Computed values

| compound | symmetry | method | result |
|---|---|---|---|
| Cr<sub>6</sub>C<sub>3</sub>N | C2/m | r2SCAN | electrons per atom (filled shells, Cr 3d) 4.8; band centre from the Fermi level (filled shells, Cr 3d) -2.85 eV; electrons per atom (filled shells, C 2p) 3.3; band centre from the Fermi level (filled shells, C 2p) -4.68 eV; electrons per atom (filled shells, N 2p) 4.1; band centre from the Fermi level (filled shells, N 2p) -6.11 eV |
| RaPb<sub>2</sub>Se<sub>3</sub> | Immm | r²SCAN+rVV10 | electrons per atom (filled shells, Pb 6s) 2.0; band centre from the valence band top (filled shells, Pb 6s) -7.12 eV; electrons per atom (filled shells, Pb 6p) 1.6; electrons per atom (filled shells, Se 4p) 4.9; band centre from the valence band top (filled shells, Se 4p) -1.61 eV |
| Er<sub>3</sub>Cu<sub>3</sub>Sb<sub>4</sub> | I-43d | r2SCAN | electrons per atom (filled shells, Er 5d) 2.2; band centre from the valence band top (filled shells, Er 5d) -2.92 eV; electrons per atom (filled shells, Cu 3d) 9.7; band centre from the valence band top (filled shells, Cu 3d) -3.66 eV; electrons per atom (filled shells, Sb 5s) 1.6; band centre from the valence band top (filled shells, Sb 5s) -9.60 eV |
| ScCoIr2B | P4/mmm | r2SCAN | electrons per atom (filled shells, Sc 3d) 1.8; band centre from the Fermi level (filled shells, Sc 3d) -2.98 eV; electrons per atom (filled shells, Co 3d) 7.8; band centre from the Fermi level (filled shells, Co 3d) -2.46 eV; electrons per atom (filled shells, Ir 5d) 8.0; band centre from the Fermi level (filled shells, Ir 5d) -3.55 eV |
| ZrNiCu4 | F-43m | r2SCAN | electrons per atom (filled shells, Zr 4d) 3.3; band centre from the Fermi level (filled shells, Zr 4d) -2.56 eV; electrons per atom (filled shells, Ni 3d) 8.9; band centre from the Fermi level (filled shells, Ni 3d) -1.34 eV; electrons per atom (filled shells, Cu 3d) 9.7; band centre from the Fermi level (filled shells, Cu 3d) -3.35 eV |
| RbLiPaBr<sub>6</sub> | P-31c | r²SCAN+rVV10 | electrons per atom (filled shells, Rb 4p) 6.0; band centre from the valence band top (filled shells, Rb 4p) -11.15 eV; electrons per atom (filled shells, Pa 6d) 2.2; electrons per atom (filled shells, Pa 5f) 1.8; band centre from the valence band top (filled shells, Pa 5f) -1.30 eV; electrons per atom (filled shells, Br 4p) 5.4 |
| Ni6Ge2B | P-62m | r2SCAN | electrons per atom (filled shells, Ni 3d) 8.9; band centre from the Fermi level (filled shells, Ni 3d) -2.01 eV; electrons per atom (filled shells, Ge 4s) 1.4; band centre from the Fermi level (filled shells, Ge 4s) -9.91 eV; electrons per atom (filled shells, Ge 4p) 3.1; band centre from the Fermi level (filled shells, Ge 4p) -4.65 eV |
| C<sub>2</sub>H<sub>2</sub>Cl<sub>2</sub>Cu<sub>2</sub>N<sub>3</sub> | Pnna | r²SCAN+rVV10 | electrons per atom (filled shells, H 1s) 0.7; band centre from the valence band top (filled shells, H 1s) -8.01 eV; electrons per atom (filled shells, Cl 3p) 5.6; band centre from the valence band top (filled shells, Cl 3p) -3.64 eV |
| Zn2In2Bi | P4/mbm | r2SCAN | electrons per atom (filled shells, Zn 3d) 10; band centre from the Fermi level (filled shells, Zn 3d) -7.66 eV; electrons per atom (filled shells, In 5s) 1.6; band centre from the Fermi level (filled shells, In 5s) -4.60 eV; electrons per atom (filled shells, In 5p) 2.0; band centre from the Fermi level (filled shells, In 5p) -3.49 eV |
| K3CrRh2Se6 | C2/m | r2SCAN | electrons per atom (filled shells, K 3p) 6.0; band centre from the valence band top (filled shells, K 3p) -14.31 eV; electrons per atom (filled shells, Cr 3d) 4.7; band centre from the valence band top (filled shells, Cr 3d) -1.91 eV; electrons per atom (filled shells, Rh 4d) 8.0; band centre from the valence band top (filled shells, Rh 4d) -2.04 eV |
| La<sub>2</sub>Ir<sub>3</sub>ZnP<sub>4</sub> | P-4m2 | r2SCAN | electrons per atom (filled shells, Zn 3d) 9.9; band centre from the Fermi level (filled shells, Zn 3d) -8.09 eV; electrons per atom (filled shells, P 3p) 3.6; band centre from the Fermi level (filled shells, P 3p) -4.74 eV |
| BaPbGeO<sub>4</sub> | P2<sub>1</sub>2<sub>1</sub>2<sub>1</sub> | r2SCAN | electrons per atom (filled shells, Ba 5p) 5.9; band centre from the valence band top (filled shells, Ba 5p) -10.31 eV; electrons per atom (filled shells, Pb 6s) 1.8; band centre from the valence band top (filled shells, Pb 6s) -5.50 eV; electrons per atom (filled shells, Pb 6p) 1.1; band centre from the valence band top (filled shells, Pb 6p) -2.26 eV |
| KHgSbBr<sub>6</sub> | P312 | r²SCAN+rVV10 | electrons per atom (filled shells, K 3p) 6.0; band centre from the valence band top (filled shells, K 3p) -12.46 eV; electrons per atom (filled shells, Hg 5d) 10; band centre from the valence band top (filled shells, Hg 5d) -5.87 eV; electrons per atom (filled shells, Sb 5s) 2.0; band centre from the valence band top (filled shells, Sb 5s) -7.43 eV |
| triclinic C13H12AgN3O3 | No. 2 | r²SCAN+rVV10 | electrons per atom (filled shells, N 2p) 3.5; band centre from the valence band top (filled shells, N 2p) -5.41 eV; electrons per atom (filled shells, H 1s) 0.6; band centre from the valence band top (filled shells, H 1s) -6.40 eV |
| Ba<sub>2</sub>CaPd<sub>3</sub>O<sub>6</sub> | Fmmm | r2SCAN | electrons per atom (filled shells, Ba 5p) 5.9; band centre from the valence band top (filled shells, Ba 5p) -12.19 eV; electrons per atom (filled shells, Pd 4d) 8.6; band centre from the valence band top (filled shells, Pd 4d) -2.80 eV; electrons per atom (filled shells, O 2p) 5.1; band centre from the valence band top (filled shells, O 2p) -3.44 eV |
| Y<sub>5</sub>RhPd<sub>2</sub> | Pbam | r2SCAN | electrons per atom (filled shells, Y 4d) 1.9; band centre from the Fermi level (filled shells, Y 4d) -2.05 eV; electrons per atom (filled shells, Rh 4d) 8.4; band centre from the Fermi level (filled shells, Rh 4d) -3.09 eV; electrons per atom (filled shells, Pd 4d) 9.3; band centre from the Fermi level (filled shells, Pd 4d) -3.47 eV |
| Ag3Mg2SbO6 | P3112 | r2SCAN | electrons per atom (filled shells, O 2p) 5.2; band centre from the valence band top (filled shells, O 2p) -3.33 eV |
| Hg2ReF6 | P-31m | r²SCAN+rVV10 | electrons per atom (filled shells, Hg 5d) 10; band centre from the Fermi level (filled shells, Hg 5d) -6.17 eV; electrons per atom (filled shells, Re 5d) 3.9; band centre from the Fermi level (filled shells, Re 5d) -5.50 eV; electrons per atom (filled shells, F 2p) 5.5; band centre from the Fermi level (filled shells, F 2p) -5.36 eV |
| YMg | P4/nmm | r2SCAN | electrons per atom (filled shells, Y 4d) 2.3; band centre from the Fermi level (filled shells, Y 4d) -0.89 eV |
| CrNiPt<sub>3</sub> | Cmcm | r2SCAN | electrons per atom (filled shells, Cr 3d) 4.9; band centre from the Fermi level (filled shells, Cr 3d) -2.17 eV; electrons per atom (filled shells, Ni 3d) 8.7; band centre from the Fermi level (filled shells, Ni 3d) -2.00 eV; electrons per atom (filled shells, Pt 5d) 9.0; band centre from the Fermi level (filled shells, Pt 5d) -3.69 eV |
| MgSn<sub>3</sub> | I4/mmm | r2SCAN | electrons per atom (filled shells, Sn 5s) 1.7; band centre from the Fermi level (filled shells, Sn 5s) -6.73 eV; electrons per atom (filled shells, Sn 5p) 2.6; band centre from the Fermi level (filled shells, Sn 5p) -3.33 eV |
| LaFe<sub>9</sub>Al<sub>4</sub> | I4/mcm | r2SCAN | electrons per atom (filled shells, Al 3p) 2.5; band centre from the Fermi level (filled shells, Al 3p) -3.33 eV |
| PtBi<sub>2</sub>Te | R-3m | r²SCAN+rVV10 | electrons per atom (filled shells, Pt 5d) 9.1; band centre from the Fermi level (filled shells, Pt 5d) -3.24 eV; electrons per atom (filled shells, Bi 6s) 1.9; band centre from the Fermi level (filled shells, Bi 6s) -10.98 eV; electrons per atom (filled shells, Bi 6p) 2.9; band centre from the Fermi level (filled shells, Bi 6p) -3.51 eV |
| Ca<sub>2</sub>Ag<sub>5</sub>Zn<sub>12</sub> | R-3m | r2SCAN | electrons per atom (filled shells, Ag 4d) 9.9; band centre from the Fermi level (filled shells, Ag 4d) -5.33 eV; electrons per atom (filled shells, Zn 3d) 10; band centre from the Fermi level (filled shells, Zn 3d) -7.59 eV |